Q: What does PET-MAD-S 1.6 (machine-learned potential) give for RhSn2 (space group Fm-3m, #225)?
A: The compression modulus is 98 GPa.

Q: What does PBEsol give for Pb3SiGe4 (space group Amm2)?
A: The compression modulus is 47 GPa.

Q: What does PET-OMAD-S (machine-learned potential) give for BaSeO3 (space group P21/m, #11)?
A: The compression modulus is 46 GPa.

Task: estimate the EAM (force field) result for WPtAu (space group P4/nmm, #129) (remark: doubtful: it relaxed to a cell whose proportions differ from the given one's by over 8%).
Answer: compression modulus 162 GPa